- MgO (Fm-3m, No. 225), Hg_Mg, charge -1, spin 1/2, about Oh symmetry, nucleus: Mg with 6 O at 2.10 to 2.13 Å, 2.97 Å from the atom with the most spin, mean of 12 alike: HSE06 quadrupole coupling eQVzz/h of ²⁵Mg 2.72 MHz, field-gradient asymmetry η 0.41, net spin on the atom (in its Voronoi cell) 0.004 electrons, net s spin on the atom (in its PAW sphere) 0.001 electrons